Simulation summary

When the (11-20) surface of ZnMoN2 (P63/mmc) (7.2 Å film) is calculated with MACE-MPA-0 (machine-learned potential), the surface formation energy is 1.29 J/m².
We ran GGA-PBEsol on the (100) facet of Ga1 N1 Sr1 (P4/nmm) (9.4 Å thin film) and found that its surface formation energy is 1.02 J/m².
We ran DFT-LDA on the (110) surface of Mn3Pt2Ni5 (Pmmm) (8.4 Å film) and found that its magnetic moment is 1.40 μB/atom.
We ran PET-OMat-S (machine-learned potential) on In4 Pt1 (P4/nbm) and found that its elastic modulus C44 is 6.38 GPa, its Poisson's ratio from the Hill-averaged bulk and shear moduli is 0.402, its polycrystalline longitudinal elastic wave velocity vl is 2.776 km/s, its speed of sound (shear waves, polycrystal) is 1.126 km/s and its Debye temperature from elastic constants is 130.1 K.
When a Nb atom occupying a Ti lattice site (NbTi) in Mo5 Pt2 Ti1 (P-4m2) (site fraction 1/4) is calculated with GGA-PBEsol, the density of states within about 0.4 eV of the Fermi energy is 1.030 states/eV per atom.
When C substituting for N (site 2 of 8) in In5Ga2AlN8 (P3m1) (1 in 24) is calculated with AK13 (remark: doubtful), the total spin moment per cell is 0.916 Bohr magnetons and the maximum spin magnetic moment on a single atom is 0.292 Bohr magnetons.
We ran r²SCAN on an In atom occupying an Al lattice site (InAl) in Cr3Si-type Mo3Al (doped with 12.5% indium) and found that its cell parameter a is 4.965 Å, its doped-site bond distance d_avg, averaged over the 12 nearest neighbours is 2.824 Å and its relative variation of the volume per atom is 1.140 %.
We ran HSE on Au3 Ga4 La2 Mg1 (P-4m2) and found that its density of states within about 0.4 eV of the Fermi energy is 0.410 states/eV per atom.